Simulation summary

* orthorhombic Ag$_3$BrI$_2$ in #44: PET-OMAD-S (machine-learned potential) bulk modulus 32 GPa
* rhombohedral ordered HgSe$_{0.5}$Te$_{0.5}$ in #160: DFT (PBEsol) bulk modulus 46 GPa
* tetragonal ordered Mg$_{0.5}$Cd$_{0.5}$S$_{0.5}$Te$_{0.25}$Se$_{0.25}$ in #123: PET-MAD-S 1.6 (machine-learned potential) bulk modulus 67 GPa
* orthorhombic Mo$_3$Pt$_4$Co in #35: r2SCAN meta-GGA bulk modulus 270 GPa
* trigonal Ga$_2$Al$_4$AsBi$_5$ in #156: r2SCAN meta-GGA bulk modulus 47 GPa
* rhombohedral Mg$_7$Se$_5$Te$_2$ in #160: PET-OMAD-S (machine-learned potential) bulk modulus 42 GPa
* trigonal Ca$_2$Al$_2$Te$_5$ in #164: rev-vdW-DF2 bulk modulus 28 GPa
* rhombohedral CaPO$_3$ in #148: DFT (PBEsol) bulk modulus 180 GPa
* Al5As4Sb in Imm2: PET-MAD-S 1.6 (machine-learned potential) bulk modulus 63 GPa
* tetragonal Ti$_3$MoCoAl$_5$ in #99: PET-OMat-S (machine-learned potential) bulk modulus 126 GPa
* orthorhombic Ag$_5$Al$_4$ in #71: PET-OMAD-S (machine-learned potential) bulk modulus 104 GPa
* trigonal TiPt$_2$S$_3$Se$_3$ in #156, lattice parameters set to HfPt$_2$S$_3$Se$_3$ values: r2SCAN+D3(BJ) bulk modulus 36 GPa
* rhombohedral ordered Cd$_{0.75}$Mg$_{0.25}$Se in #160: PET-MAD-S 1.6 (machine-learned potential) bulk modulus 48 GPa
* cubic NpS in #221: PBEsol+D3(BJ) bulk modulus 122 GPa
* NbFeAs in P-62m: PET-OMat-S (machine-learned potential) (remark: not the ground state) bulk modulus 154 GPa
* orthorhombic Ni$_4$CuAl$_3$ in #47: SevenNet-0 (machine-learned potential) bulk modulus 166 GPa
* orthorhombic MgScNO in #57: SevenNet-0 (machine-learned potential) bulk modulus 131 GPa
* orthorhombic ordered Hf$_{0.5}$Zr$_{0.5}$O$_2$ in #65: r2SCAN meta-GGA bulk modulus 224 GPa
* rhombohedral Zr$_6$NO in #148: r2SCAN meta-GGA bulk modulus 139 GPa
* cubic Ta$_7$Ge in #200: PET-OMat-S (machine-learned potential) bulk modulus 183 GPa
* trigonal Ti$_2$Nb$_3$CrN$_6$ in #156: MACE-MPA-0 (machine-learned potential) bulk modulus 281 GPa
* triclinic NiGeO$_2$ in #1: PET-OMat-S (machine-learned potential) bulk modulus 74 GPa
* tetragonal Rh$_3$CuAl$_4$ in #123: SevenNet-0 (machine-learned potential) bulk modulus 168 GPa
* NpZn3 in Pm-3m: DFT (PBEsol) (remark: not the ground state) bulk modulus 75 GPa